{"compound": "In2NAs", "space_group": "R3m", "system": "+1% biaxial strain in the (11-20) plane, other dimensions held", "method": "PBE", "avg. NN distance rNN [angstrom]": 2.334, "smallest first-neighbour distance of indium [angstrom]": 2.196, "largest In–ligand distance in the first coordination shell [angstrom]": 2.365}
{"compound": "AuCu3Ge4", "space_group": "P2/m", "system": "+3% strain along the [100] axis, no transverse cell relaxation", "method": "PBEsol", "avg. NN distance rNN [angstrom]": 2.514, "smallest first-neighbour distance of germanium [angstrom]": 2.463, "largest Ge–ligand distance in the first coordination shell [angstrom]": 2.674}